Computed values

Compound; Space group; Case; Method; Remark; Result
SrLa2SnO6; R3; R3 order with 71% unlike pairs; SevenNet-l3i5 (machine-learned potential); doubtful: a label or description may not fit the structure that was computed; average volume per atom 16 Å^3/atom
monoclinic HfZrTa4Mo2C6; Pm, #6; -0.75% biaxial strain in the (010) plane; HSE06 hybrid DFT; -; "DOS within ~0.4 eV of EF 0.167 states/eV per atom; total energy per atom referenced to zero strain 2.741 meV per atom; average in-plane stress (tensile positive) -4.681 GPa"
GaSCl; P21/m; -; PET-MAD-S 1.6+D3(BJ) (machine-learned potential); -; total energy with respect to the R3m structure 27.33 meV per atom
Li5SbO4; C2/m; -; DFT-LDA; -; average volume per atom 11 Å^3/atom
orthorhombic Pb2Cd2SeTe3; Pmm2, #25; -; r2SCAN meta-GGA; -; average volume per atom 30 Å^3/atom
BeZn5S4Te2; R3; -; evGW0@r2SCAN; -; "photon energy at which the absorption coefficient reaches 10 μm⁻¹ 4.310 eV; reflectance at 589 nm 18.58 %; optical constant n at 589 nm 2.515; absorption index k at 589 nm 0.000; optical constant n at 193 nm 3.050; absorption index k at 193 nm 1.908"
trigonal W2SnTe4Se2; P3m1, #156; -; HSE06 hybrid DFT; doubtful: it includes the strain energy of another functional's geometry; formation energy from the elements -0.1 eV atom⁻¹
cubic Ti3GaC; Pm-3m, #221; +3% biaxial strain in the (001) plane, other dimensions held; PET-OMat-S (machine-learned potential); -; "total energy per atom referenced to zero strain 27.62 meV per atom; average in-plane stress (tensile positive) 9.564 GPa"
AgCu2GaS4; Pmn21; -2% uniaxial strain along [001]; PET-OMAD-S (machine-learned potential); -; average volume per atom 19 Å^3/atom
tetragonal MoFe2Pt; I-4m2, #119; -; r2SCAN meta-GGA; doubtful; average volume per atom 14 Å^3/atom
TiTaMoCo; Imm2; -; r2SCAN+rVV10; -; formation energy from the elements -0.1 eV atom⁻¹
orthorhombic Pd2Ni12CuAg; Cmmm, #65; -; BEEF-vdW; -; net magnetic moment μ 0.5 μ_B/atom